compound  functional  remark  result
CH3NCH2(ads) → CH3NCH(ads) + H(ads) on the Mo(321) surface  RPBE//rev-vdW-DF2  -  transition-state energy relative to the adsorbed reactant 0.46 eV; transition-state level on the energy profile, with the gas-phase reactant as zero -1.25 eV
surface reaction SiCH2CHCH2* → CH2CHCH2* + Si* on the Ni-terminated δ-Ni2Si(100) surface (axes b < a < c)  optB88-vdW//rev-vdW-DF2  the same calculation in rev-vdW-DF2 missed its lab check  transition-state energy relative to the adsorbed reactant 0.99 eV